Calculated properties

At the LDA level, a neutral Cu-on-S antisite in Cu2ZnGeS2Se2 (Fmm2) (40-atom cell, from the pure elements) (remark: doubtful: it includes the strain energy of another functional's geometry) shows an E_form of 3.63 eV.
According to PBEsol, neutral Ga_{Y} in Al3 Ga3 Y2 (Pmmm, no. 47) (32-atom cell, μi = μi(pure element)) has an E_form of 2.86 eV.
At the r2SCAN level, Y_{Mo} in Mo1 P2 (Cmc21, no. 36) (1/12 substitution) shows a lattice parameter a of 3.214 Å, a b lattice parameter of 11.30 Å, a c lattice constant of 5.031 Å, a ⟨d⟩ from the doped site to its 7 NNs of 2.668 Å and a ΔV/V (per-atom volumes) of 3.129 %.
At the r2SCAN level, C1 Hf2 Si1 (P63/mmc, no. 194) shows a ΔEf of -0.87 eV per atom.
According to r²SCAN+SOC, the (010) surface of LiTlZnSe2 (C2/m) (4.1 Å film) (remark: doubtful: it includes the strain energy of another functional's geometry) has a surface energy of 0.31 J/m².
According to r2SCAN, a (10-10)-oriented surface of Al2 Ga3 Y1 (P-3m1, no. 164) (d_slab = 11.7 Å) has a surface energy of 1.00 J/m².
According to rVV10, Br1 H2 Lu1 (R-3m, no. 166) (remark: without LO-TO splitting) has a highest Γ-point phonon frequency of 1265 cm⁻¹.
According to LDA, Zr2TiMoC4 (C2/m) has a DOS within ~0.4 eV of EF of 0.345 states/eV per atom.
According to HISS, a neutral Si vacancy (11-fold site) in Zr2Pt3Si4 (P21/c) (36-atom cell) (remark: doubtful: the cells may differ in a second way, such as a distortion that only some of them made, so their differences needn't come from the stated change) has a DOS within ~0.4 eV of EF of 0.290 states/eV per atom.
According to r2SCAN, Al1 Si2 Zr2 (C2/c, no. 15) has a shortest interatomic distance d_min of 2.399 Å.
At the rMS-RPBEl level, Ni4 Pb1 Sn1 Yb2 (P4/mmm, no. 123) (remark: doubtful: it includes the strain energy of another functional's geometry) shows a ΔEf of -0.13 eV per atom.
At the r²SCAN+rVV10+SOC level, Ge1 Si1 Te2 Y4 (P2/m, no. 10) shows a DOS within ~0.4 eV of EF of 0.161 states/eV per atom.
According to vdW-DF-cx, neutral V_{Ta} in C2 Sc1 Ta1 (Pmmn, no. 59) (32-atom cell, μi = μi(pure element)) (remark: doubtful: it includes the strain energy of another functional's geometry) has an E_form of 9.53 eV.
At the r2SCAN level, P substituting for S (site 3 of 3) in Y3NiAlS7 (P63) (1 in 14) (remark: doubtful: two programs disagree under PBEsol) shows a total magnetic moment per cell of 2.999 μB.
At the r²SCAN+SOC level, Ga4 Nb2 Ti1 (I4/mmm, no. 139) shows a DOS within ~0.2 eV of EF of 0.276 states/eV per atom.
According to r2SCAN, Ga_{In} in Al2 C1 In1 (P63/mmc, no. 194) (1/8 substitution) has a DOS within ~0.4 eV of EF of 0.159 states/eV per atom.